- Pt2PdNi4 (space group R3m), (11-20) surface, 6.6-Å-thick slab: r²SCAN work function Φ 4.64 eV